Computed values

Co2Pd3Ni (C2/m) by r²SCAN-L => total magnetic moment per atom 0.93 μB per atom
NaCs2NF6 (No. 225) by r2SCAN => theoretical energy gap 3.19 eV
CrVNb2 (No. 123) by r2SCAN => D(E) averaged from about 0.2 eV below to about 0.2 eV above EF 1.389 states/eV per atom, mean Fermi velocity ⟨vF⟩ 3.995 10⁵ m/s, C11 285.8 GPa, C12 155.9 GPa, C13 143.0 GPa, C33 277.9 GPa
TiCrB4 (P6/mmm) by PET-OMat-S (machine-learned potential) => enthalpy of formation -0.70 eV/atom